Within r²SCAN, the stack of hcp osmium (0001) topped by hcp ruthenium (0001) (listed bottom to top, strain ≤ 0.6%, close-packed rows parallel) (remark: an idealized interface) is found to have a Bader charge transfer per unit area, bottom Os (positive when this Os donates electrons) of -0.4 e/nm² and a top Ru net Bader charge per unit interface area of 0.4 e/nm².